At the r2SCAN level, IrPd4Pt4 intermetallic (I4/mmm, no. 139) shows a ρλ along the worst axis of 6.63 ×10⁻¹⁶ Ω m² and a spin polarisation of the current of 9 %. According to r2SCAN, Sc3AuZn2 (P4/mmm) has a ρλ along the worst axis of 15.5 ×10⁻¹⁶ Ω m². At the r2SCAN level, Sc2NbCu intermetallic (P4/mmm, no. 123) shows a ρλ along the worst axis of 14.3 ×10⁻¹⁶ Ω m². At the r2SCAN level, magnesium iron germanide (MgFe6Ge6) (P6/mmm, no. 191) shows a ρλ along the worst axis of 48.6 ×10⁻¹⁶ Ω m². At the r2SCAN level, rhodium palladium boride (Rh4PdB2) (Ima2, no. 46) shows a ρλ along the worst axis of 15.3 ×10⁻¹⁶ Ω m² and a spin polarisation of the current of 16 %. According to r2SCAN, radium chromium nitride (RaCrN3) (P21/m, no. 11) has a ρλ along the worst axis of 219 ×10⁻¹⁶ Ω m² and a spin polarisation of the current of 100 %. According to r2SCAN, nickel aluminum boride (Ni6AlB2) (Immm, no. 71) has a ρλ along the worst axis of 25.0 ×10⁻¹⁶ Ω m². At the r2SCAN level, VAu2 intermetallic (Immm, no. 71) shows a ρλ along the worst axis of 32.8 ×10⁻¹⁶ Ω m².